Calculated properties

Within r2SCAN+rVV10, MeOH adsorbed on bare tetragonal SrTiO3(001), SrO-ended (coverage 0.83 per nm², reacted: split into CH3O (on Sr) and H (on O), 1 O-H bond opened) (remark: the real surface's reconstruction is left out) is found to have a shortest bond from adsorbate O to surface Sr of 2.52 Å, a shortest bond from adsorbate H to surface O of 0.98 Å and a shortest hydrogen bond (O-H···O, from the surface's H to the acceptor) of 1.64 Å.